crystal; symmetry; theory; PBE0 band gap [eV]
ZnNi(CN)₄; #119; PBE0; 5.08